Computed values

Mg2Ta3O8 (C2/m) was studied in LDA, where its DOS within ~0.4 eV of E_F equals 0.257 states/eV per atom. RbKSrCr2O8 (R3m) (+4.5% biaxial strain in the (0001) plane) was studied in r²SCAN (remark: doubtful), where its hole effective mass (harmonic mean over directions) equals 3.550 m_0.